4H-GaAs (space group P63mc) by a learned potential, on slabs that it relaxed and DFT didn't -> mean surface energy γ of the equilibrium morphology (slabs relaxed by ML force field, not by DFT) 0.90 J/m^2, fractional contribution of the dominant facet family to the Wulff surface area, using MLFF-relaxed rather than DFT-relaxed slabs 45 %, Wulff shape flatness (MLIP-relaxed slabs, no DFT relaxation) 1, elongation of the equilibrium crystal shape from slabs relaxed with a machine-learned potential rather than DFT 1.19, sphericity of the equilibrium crystal shape from slabs relaxed with a machine-learning potential rather than DFT 0.93
Al2Mg13O16 (space group C2/m) by r²SCAN -> bulk elastic modulus 167 GPa
LiMg3Ga3Te8 (space group Pc) by r²SCAN -> average volume per atom 32.4 Å^3/atom
GePbSnY(061) slab (space group Cmcm) by r²SCAN (remark: perhaps lowered by a distortion) -> surface formation energy 0.52 J/m^2
As2GeNi6 (space group P-62m) by r²SCAN -> ΔEf -0.24 eV atom⁻¹
La19Ni11O40 (space group P1) by r2SCAN+U -> modulus of rigidity 67 GPa, modulus of elasticity in tension 173 GPa
Al3CsSi7Th4 (space group P-6m2) by r²SCAN -> average volume per atom 23.2 Å^3/atom
Al34H6N36 (space group Cm) by r²SCAN -> magnetization M 0.00 μB/atom